Compound	Symmetry	System	Theory	Remark	Result
YAl2Ge2	P-3m1	neutral vacant Y site, relative to the pure elements, supercell of 30 atoms	PBEsol	-	energy of formation 2.7 eV
Ga2AlPAs2	Imm2	(010) surface, 11.9 Å film	HSE06@PBE	-	electron affinity χ 4.0 eV
HfV3O8	Pmmm	-	r2SCAN	doubtful: it includes the strain energy of another functional's geometry	enthalpy of formation -2.9 eV/atom
Cs3GaCl6	Fm-3m	-	PBEsol	-	theoretical E_gap 3.7 eV
Cs2SnICl5	I4mm	-	PBE	-	enthalpy of formation -1.5 eV/atom
VSn4S10	C2/m	-	r2SCAN	doubtful: it includes the strain energy of another functional's geometry	enthalpy of formation -0.6 eV/atom
In2AlPAs2	Cm	(010) surface plane, 8.4 Å thick film	PBE+D3(BJ)	doubtful: it includes the strain energy of another functional's geometry	surface energy per unit area 0.8 J m-2
InAlN2	-	(010)-oriented film, thickness ≈ 12 Å, indices referred to the ordered cell	r2SCAN	-	VBM depth below vacuum 5.3 eV
TiTaCN	R3m	-	PBE	-	DOS within ~0.2 eV of EF 0.326 states/eV per atom; average Fermi velocity 6.870 10⁵ m/s
Ru2Al3	I4/mmm	(001) surface plane, 21.4 Å thick film	PBE	doubtful: it includes the strain energy of another functional's geometry	surface energy per unit area 1.3 J m-2
Nb3CN2	Amm2	(010) surface plane, 18.3 Å thick film	r2SCAN	-	theoretical E_gap 0.0 eV
Mg3ZnTe4	P-43m	-	PBE	-	mean atomic volume 33 Å3/atom
Hf2Sn2TeS3Se4	P1	-	PBEsol	doubtful	direction-averaged hole mass mh (harmonic mean) 2.329 mₑ
Cd2Zn4S3Te3	Cm	Hg dopant on a Cd site (next to 2 S and 2 Te), sublattice concentration 1/6	HSE06@PBE	-	theoretical widest band gap in the vicinity of the Fermi level 1.346 eV; theoretical energy gap between occupied and unoccupied states 1.346 eV
PbSiGe2	R3m	Ga dopant on a Si site, sublattice concentration 1/7	PBEsol	-	DOS within ~0.4 eV of EF 0.162 states/eV per atom
3C-GeC	-	-	PBE+D3	-	theoretical widest band gap in the vicinity of the Fermi level 1.627 eV; theoretical energy gap between occupied and unoccupied states 1.627 eV
YInV2O8	I-4	neutral vacant O site (3-fold site), supercell of 24 atoms	PBEsol+U	doubtful	theoretical widest band gap in the vicinity of the Fermi level 1.119 eV
YLuCl6	P-6	neutral Y self-interstitial, relative to the pure elements, supercell of 24 atoms	PBE	doubtful: it includes the strain energy of another functional's geometry	energy of formation 1.9 eV
Cs4Pb4Br11Cl	Pm	-	PET-OMAD-S+D3(BJ) (machine-learned potential)	-	mean atomic volume 34 Å3/atom
Ni3Fe	I4/mmm	neutral vacant Ni site (site 2 of 2), supercell of 32 atoms	PBE	-	mean radial shift ⟨Δr⟩ of the defect's first neighbours (negative if inward) -0.027 Å; maximum atomic displacement in the host lattice 0.045 Å
Al5P2As3	I-4m2	(100) surface, 5.9 Å film	r2SCAN	-	VBM depth below vacuum 5.7 eV
cubic SrF2	Fm-3m	(111) surface, 16.6 Å film	PBEsol	-	theoretical E_gap 6.5 eV
MgCdS2	P3m1	(11-20) surface plane, 6.1 Å thick film	HSE06@PBE	-	electron affinity χ 3.4 eV
Nb2RuPt	P4/mmm	neutral Ru on the Nb site, relative to the pure elements, supercell of 32 atoms	PBEsol	-	energy of formation 0.1 eV